Calculated properties

According to DFT (r2SCAN), CoNi3Sn2 in P-3m1, trigonal has a volume per atom of 13.5 Å^3/atom.
According to DFT (r2SCAN), Nb4Pd4Si3Ge in Pm, monoclinic (uniaxially strained by -2.4% along [010]) has a volume per atom of 15.2 Å^3/atom.
At the hybrid DFT (HSE06) level, BaPdAs in P-6m2, hexagonal shows a volume per atom of 26.1 Å^3/atom.
According to DFT (r2SCAN), Cs3Ag2I in P4/mmm has a volume per atom of 46.0 Å^3/atom.